Calculated properties

PET-OMat-S (machine-learned potential) run on Sr2PdPtAu2Al4 in Amm2 finished: E_form = -0.76 eV/atom